DFT results

interstitial oxygen near the interfaces of SiO2 with the two polar faces of GaN (6.2 Å into the amorphous SiO2 from interface 1, the Ga face, (0001), of GaN against SiO2, bonded to 1 O + 1 Si at charge +1, bonded to 1 Ga + 1 Si at charge -2) was studied in r2SCAN (remark: one site in one model; one charge is only metastable; its depth differs with its charge; the same calculation in HSE06 missed its lab check), where its ε(+1/0) − E_VBM, GaN equals -0.44 eV.
Within r2SCAN, O-vacancy defect near the interface between Al2O3 and GaN(0001) (interface 1, GaN (0001) (Ga face)/amorphous Al2O3, d = 2.7 Å into the Al2O3) (remark: one site in one model; one charge is only metastable; includes a wider rearrangement of the stack; a nearby site is lower; a lower state of another sort isn't counted; a lower structure may be missing; the same calculation in HSE06 missed its lab check) is found to have an ε(+2/0) − E_VBM, GaN of 2.86 eV.
Within HISS, an interface-adjacent O interstitial in the HfO2/GaN(0001) heterostructure (4.4 Å into a-HfO2, interface 2 = N-face (000-1) GaN in contact with HfO2, 3 Hf + 1 O bonding in the 0 charge state, 4 Hf bonding in the -2 charge state) (remark: one site in one model; a metastable level in HSE06; includes a wider rearrangement of the stack; not converged with the cell's size; the same calculation in HSE06 missed its lab check) is found to have an ε(0/-1) − E_VBM, GaN of 1.57 eV.
Within HISS, an F-decorated N dangling bond with two Si neighbours near the interface of Si3N4 on the polar surfaces of GaN (interface 1, GaN (0001) (Ga face)/amorphous Si3N4, d = 2.7 Å into the Si3N4) (remark: one site in one model; a lower structure may be missing; the passivant doesn't stay bonded at the defect; the defect moves or rebonds away from this site; the same calculation in HSE06 missed its lab check) is found to have an ε(0/-1) − E_VBM, GaN of 1.43 eV and an ε(-1/-2) − E_VBM, GaN of 2.35 eV.